Computed values

Compound  Case  Functional  Remark  Mean Ge-host bond distance (Ge in the 6th atomic layer) [angstrom]
clean (2×2)-reconstructed GaAs(111)B surface  neutral Ge atom on Ga's site, slab model with a 1.66 nm² lateral cell  r2SCAN+rVV10  includes a rearrangement of the surface  2.52